Simulation summary

* CuTe2Ti6 (space group P-62m), (10-10)-oriented surface, d_slab = 6.1 Å: DFT-HSE06 work function φ 3.68 eV
* Ti6RhNi5 (space group C2/m), (100) surface, 19.1 Å film: BEEF-vdW work function φ 4.11 eV
* AlCuFeTi (space group F-43m), (110)-oriented surface, d_slab = 4.1 Å: DFT-HSE06 work function φ 4.13 eV
* FePdSb4 (space group P2_1/c), (010)-oriented surface, d_slab = 12.7 Å: HISS (remark: doubtful: the cells may differ in a second way, such as a distortion that only some of them made, so their differences needn't come from the stated change) work function φ 4.42 eV
* SSe5Sn2Ta (space group Cm), atomically thin sheet, 2-layer slab: BEEF-vdW (remark: doubtful) work function φ 5.51 eV
* AsGeY2 (space group Cmcm), (001)-oriented surface, d_slab = 7.9 Å: DFT-PBEsol work function φ 3.43 eV
* TiRhCoZn (space group F-43m), (110) surface, 10.4 Å film: HISS work function φ 4.30 eV
* Sc5IrPt4 (space group P4/mmm), (101) surface, 12.8 Å film: r²SCAN+SOC work function φ 3.64 eV
* Nb4VMn5 (space group P4/mmm), (101) surface, 8.8 Å film: AM05 work function φ 3.17 eV
* CuHfSc2, (110) surface slab, thickness ≈ 9 Å, indices referred to the ordered cell: DFT-HSE06 work function φ 3.13 eV
* InPd4Y5 (space group P4/mmm), (110)-oriented surface, d_slab = 7.4 Å: DFT-r2SCAN work function φ 3.38 eV
* Pd2Si (space group Fm-3m), (110)-oriented surface, d_slab = 12.0 Å: DFT-HSE06 work function φ 4.82 eV [expt.: Pd2Si (P-62m): work function 5.1 eV (approximate mid-value of reported values)]
* In2SbTe (space group P4/mmm), (110) surface, 6.1 Å film: MS-B86bl work function φ 4.51 eV
* AuCu2InSn4 (space group P-3m1), (11-20) surface, 10.8 Å film: r²SCAN+SOC work function φ 4.41 eV
* AsBa2 (space group Fm-3m), (110)-oriented surface, d_slab = 8.2 Å: DFT-r2SCAN work function φ 2.43 eV
* MoTa (space group C2/m), (010)-oriented surface, d_slab = 4.5 Å: DFT-PBEsol work function φ 4.59 eV